PET-OMat-S (machine-learned potential) predicts that the Sc-Ni-Al compound Sc2NiAl in P4/mmm has a lowest optical phonon at the zone centre (negative if imaginary) of 129.7 cm⁻¹.
MACE-MPA-0 (machine-learned potential) predicts that Ni4SnSiO8 in F-43m has a bulk modulus of 181 GPa.